DFT results

| crystal | space group | case | method | result |
|---|---|---|---|---|
| (1 0 0)-oriented Zr2Mn2CGe2 surface | I4/mmm | thickness t = 7.6 Å | HSE03 | density of states within about 0.2 eV of the Fermi level 0.452 states/eV per atom; spin polarisation near the Fermi level -24.48 %; largest spin moment on one atom 3.981 μB |
| In4Ir2Y3 | P-6 | Au-on-Ir substitution (next to 3 In and 6 Y), 25% Au doping | optB88-vdW | density of states within about 0.4 eV of the Fermi level 0.537 states/eV per atom |